Task: estimate the r2SCAN + SOC result for Ba2SrBi2 [Ibam].
Answer: r2SCAN band gap with spin-orbit coupling 0.39 eV

Q: What does r2SCAN + SOC give for Ca3Cu2Zn2P4 [P-3m1]?
A: The r2SCAN band gap with spin-orbit coupling is 0.17 eV.

Task: estimate the r2SCAN + SOC result for C$_4$H$_{14}$N$_2$O$_{11}$S$_2$U [C2/c].
Answer: r2SCAN band gap with spin-orbit coupling 2.30 eV

Q: What does r2SCAN + SOC give for Zn$_4$B$_2$O$_7$ [C2]?
A: The r2SCAN band gap with spin-orbit coupling is 2.46 eV.

Task: estimate the r2SCAN + SOC result for Sb2SeBr [R-3m].
Answer: r2SCAN band gap with spin-orbit coupling 0.00 eV

Q: What does r2SCAN + SOC give for AlCoVLi [F$\bar{4}$3m]?
A: The r2SCAN band gap with spin-orbit coupling is 0.46 eV.

Q: What does r2SCAN + SOC give for GaNi$_2$Ti$_2$Sb [I$\bar{4}$2d]?
A: The r2SCAN band gap with spin-orbit coupling is 0.62 eV.

Q: What does r2SCAN + SOC give for InCa$_3$As$_3$ [Pnma]?
A: The r2SCAN band gap with spin-orbit coupling is 1.02 eV.

Task: estimate the r2SCAN + SOC result for TlBrCl$_4$ [C2/c].
Answer: r2SCAN band gap with spin-orbit coupling 1.90 eV

Task: estimate the r2SCAN + SOC result for RhSeBr [C2/m].
Answer: r2SCAN band gap with spin-orbit coupling 0.89 eV

Q: What does r2SCAN + SOC give for C$_{12}$H$_{10}$O$_4$ [P$\bar{1}$]?
A: The r2SCAN band gap with spin-orbit coupling is 2.39 eV.

Q: What does r2SCAN + SOC give for C$_{36}$H$_{30}$As$_2$N$_2$O$_4$Pd [P$\bar{1}$]?
A: The r2SCAN band gap with spin-orbit coupling is 3.00 eV.

Task: estimate the r2SCAN + SOC result for Ge2Nb2O7 [P21].
Answer: r2SCAN band gap with spin-orbit coupling 2.05 eV

Q: What does r2SCAN + SOC give for C$_8$H$_7$NO$_2$ [P2$_1$]?
A: The r2SCAN band gap with spin-orbit coupling is 2.81 eV.

Q: What does r2SCAN + SOC give for AlK$_3$Sb$_2$ [Ibam]?
A: The r2SCAN band gap with spin-orbit coupling is 1.28 eV.

Task: estimate the r2SCAN + SOC result for Pt(SO4)2 [C2/m].
Answer: r2SCAN band gap with spin-orbit coupling 2.28 eV

Task: estimate the r2SCAN + SOC result for ScCuOTe [P4/nmm].
Answer: r2SCAN band gap with spin-orbit coupling 0.68 eV

Q: What does r2SCAN + SOC give for KNb2Cl11 [P-1]?
A: The r2SCAN band gap with spin-orbit coupling is 2.34 eV.

Q: What does r2SCAN + SOC give for Pt$_3$Ta$_2$Se$_8$ [Pbam]?
A: The r2SCAN band gap with spin-orbit coupling is 0.80 eV.

Q: What does r2SCAN + SOC give for C$_{13}$H$_{18}$N$_4$O$_3$S [P$\bar{1}$]?
A: The r2SCAN band gap with spin-orbit coupling is 2.64 eV.

Q: What does r2SCAN + SOC give for C$_2$H$_3$CuN$_4$ [P2$_1$/c]?
A: The r2SCAN band gap with spin-orbit coupling is 2.56 eV.

Q: What does r2SCAN + SOC give for SnBi$_2$CaO$_8$ [Cmmm]?
A: The r2SCAN band gap with spin-orbit coupling is 0.12 eV.

Q: What does r2SCAN + SOC give for AlLaTeO$_6$ [P$\bar{3}$1c]?
A: The r2SCAN band gap with spin-orbit coupling is 4.51 eV.

Q: What does r2SCAN + SOC give for Mg$_2$GaO$_5$B [Pbam]?
A: The r2SCAN band gap with spin-orbit coupling is 5.06 eV.